1. ordered Hg0.2Zn0.8Se0.8Te0.2 [Imm2], +2.4% biaxial (001) strain at constant perpendicular cell length: HSE computed min. direct gap 1.191 eV